{"formula": "tetragonal V2NiSi", "sg": "P4/mmm", "xc": "r2SCAN", "absorption of a small sphere in water (400 to 700 nm) [μm²/μm³]": 14, "absorption of a small sphere in water (700 to 1350 nm) [μm²/μm³]": 4.2}
{"formula": "tetragonal ZrPd2Au", "sg": "I4/mmm", "xc": "r2SCAN", "absorption of a small sphere in water (400 to 700 nm) [μm²/μm³]": 9.7, "absorption of a small sphere in water (700 to 1350 nm) [μm²/μm³]": 3.6}
{"formula": "ScMnCoGe2", "sg": "I-4m2", "xc": "r2SCAN", "absorption of a small sphere in water (400 to 700 nm) [μm²/μm³]": 16, "absorption of a small sphere in water (700 to 1350 nm) [μm²/μm³]": 5.7}
{"formula": "tetragonal BaAl2Ge2", "sg": "I4/mmm", "xc": "r2SCAN", "absorption of a small sphere in water (400 to 700 nm) [μm²/μm³]": 4.9, "absorption of a small sphere in water (700 to 1350 nm) [μm²/μm³]": 2.4}
{"formula": "NbRuPtZn", "sg": "I-4m2", "xc": "r2SCAN", "absorption of a small sphere in water (400 to 700 nm) [μm²/μm³]": 8.7, "absorption of a small sphere in water (700 to 1350 nm) [μm²/μm³]": 3.4}
{"formula": "monoclinic AgZn4Al", "sg": "C2/c", "xc": "r2SCAN", "absorption of a small sphere in water (400 to 700 nm) [μm²/μm³]": 6.4, "absorption of a small sphere in water (700 to 1350 nm) [μm²/μm³]": 3.0}
{"formula": "rutile tantalum dioxide", "sg": "P4_2/mnm", "xc": "r2SCAN", "absorption of a small sphere in water (400 to 700 nm) [μm²/μm³]": 33, "absorption of a small sphere in water (700 to 1350 nm) [μm²/μm³]": 14}
{"formula": "Pt2BiTe", "sg": "P-6m2", "xc": "r2SCAN", "absorption of a small sphere in water (400 to 700 nm) [μm²/μm³]": 19, "absorption of a small sphere in water (700 to 1350 nm) [μm²/μm³]": 3.3}